Calculated properties

| crystal | method | remark | reaction energy (each species adsorbed separately) [eV] |
|---|---|---|---|
| CH3NC(CH2)N_ads → CH2NC(CH2)N_ads + H_ads on silicon-terminated NiSi2(111) | optB88-vdW//rev-vdW-DF2 | not checked against measurements | 0.56 |